DFT results

formula; system; theory; remark; density of atomic contacts across the interface between film-side Hf and electrode-side N [per nm²]; shortest distance from a film hafnium atom to an electrode nitrogen atom [Å]; average Hf(film)–N(electrode) bond length [Å]; number of film-to-electrode Zr–Zr contacts, normalised by interface area [per nm²]; minimum Zr–Zr contact distance across the film/electrode interface [Å]; ⟨d⟩ of Zr(film)–Zr(electrode) contacts [Å]
ZrN(110)/FE-Hf₀.₅Zr₀.₅O₂(001) (Pca2_1)/ZrN(110) junction at zero bias (short circuit); 8 cation planes thick, ordered alloy, rock-salt ZrN strained to fit the film, abrupt single-domain model, polarization counted from cubic fluorite, at the interface that the polarization points away from; r2SCAN+rVV10; "not checked against measurements; the electrode is strained by up to 6.4%; an electrode reconstructed; the film reconstructed here"; 1.3; 2.11; 2.11; 11.4; 3.13; 3.57